Within TM, AgLiMnAsTe4 in I-4 (remark: doubtful: it includes the strain energy of another functional's geometry) is found to have a ΔE_mix vs. I-42m AgLi2AsTe4 and I-42m AgMn2AsTe4 of -32.18 meV atom⁻¹.